Compound, Space group, Functional, Result
tetragonal HgW8, I4/mmm, PET-MAD-S 1.6 (machine-learned potential), c44 123.2 GPa; Hill-averaged Poisson ratio 0.323
rhombohedral Al3Ga4InSb8, R3m, HSE06, formation energy from the elements -0.3 eV/atom